crystal & case & functional & remark & result \\
\hline
a-SiO$_{2}$ with OH coverage of 4.1 nm⁻² & Al atom (in C2H6Al; bonded to 2 C, and to 2 O of the surface) of reacted AlHMe2 (split into C2H6Al (on O) and H (on Si)), coverage 0.69 per nm² & r2SCAN+rVV10 & one small patch, and a learned potential made the glass; the surface is metastable, as it has a lower form; other products may be lower & shortest Al–C bond length 1.95 Å; largest bonded Al–C distance 1.96 Å; shortest adsorbate–surface Al–O distance 1.77 Å; max. Al-O bond length (adsorbate-substrate) 2.09 Å; height relative to the topmost heavy atom of the surface before adsorption -0.5 Å \\
bare AlN(10-10) & Al atom (in C2H6Al; bonded to 2 C, and to 2 N of the surface) of reacted AlMe3 (split into C2H6Al (on Al and N) and CH3 (on Al)), coverage 1.08 per nm² & r2SCAN+rVV10 & other products may be lower & shortest Al–C bond length 1.95 Å; largest bonded Al–C distance 2.18 Å; shortest adsorbate–surface Al–N distance 1.92 Å; max. Al-N bond length (adsorbate-substrate) 1.99 Å; height relative to the topmost heavy atom of the surface before adsorption 1.4 Å \\
uncovered (110) face of molybdenum & Al atom (bonded to 3 C, and to 3 Mo of the surface) of intact adsorbed AlMe3, coverage 0.89 per nm² & r2SCAN+rVV10 & at best metastable, as a reacted form is lower & shortest Al–C bond length 2.00 Å; largest bonded Al–C distance 2.02 Å; shortest adsorbate–surface Al–Mo distance 2.70 Å; max. Al-Mo bond length (adsorbate-substrate) 2.73 Å; height relative to the topmost heavy atom of the surface before adsorption 2.2 Å \\
gaseous trimethylaluminium dimer (Al2Me6) & Al atom (bonded to 4 C; one of 2 alike), isolated molecule & r2SCAN+rVV10 & - & shortest Al–C bond length 1.95 Å; largest bonded Al–C distance 2.13 Å \\
bare alpha-Al$_{2}$O$_{3}$ (0001) & Al atom (bonded to 3 C, and to 3 O of the surface) of intact adsorbed AlMe3, coverage 0.73 per nm² & r2SCAN+rVV10 & at best metastable, as a reacted form is lower & shortest Al–C bond length 2.24 Å; largest bonded Al–C distance 2.25 Å; adsorbate–substrate bond distance d(Al–O) 1.91 Å; height relative to the topmost heavy atom of the surface before adsorption 1.1 Å \\
amorphous Ta2O5 with 4.7 OH per nm² & Al atom (in C2H6Al; bonded to 2 C, and to 2 O of the surface) of the adsorbed product of the step O-H* + AlMe3 → O-AlMe2* + CH4, coverage 0.79 per nm² & r2SCAN+rVV10 & one small patch, and a learned potential made the glass; the surface is metastable, as it has a lower form; the product may have lower forms & shortest Al–C bond length 1.96 Å; largest bonded Al–C distance 1.97 Å; shortest adsorbate–surface Al–O distance 1.81 Å; max. Al-O bond length (adsorbate-substrate) 1.88 Å; height relative to the topmost heavy atom of the surface before adsorption -0.6 Å \\
a-InGaZnO$_{4}$ with OH coverage of 6.9 nm⁻² & Al atom (bonded to 3 C, and to O of the surface) of intact adsorbed AlMe3, coverage 0.86 per nm² & r2SCAN+rVV10 & one small patch, and a learned potential made the glass; the surface is metastable, as it has a lower form; at best metastable, as a reacted form is lower & shortest Al–C bond length 1.97 Å; largest bonded Al–C distance 2.00 Å; adsorbate–substrate bond distance d(Al–O) 1.89 Å; height relative to the topmost heavy atom of the surface before adsorption 1.6 Å \\
0.25 ML O(hcp)/Ru(0001)-(2×2) & Al atom (in C2H6Al; bonded to 2 C, and to O and 2 Ru of the surface) of reacted AlMe3 (split into C2H6Al (on O and Ru) and CH3 (on Ru)), coverage 0.99 per nm² & r2SCAN+rVV10 & other products may be lower & shortest Al–C bond length 1.95 Å; largest bonded Al–C distance 1.99 Å; adsorbate–substrate bond distance d(Al–O) 1.84 Å; shortest adsorbate–surface Al–Ru distance 2.50 Å; max. Al-Ru bond length (adsorbate-substrate) 2.91 Å; height relative to the topmost heavy atom of the surface before adsorption 1.1 Å \\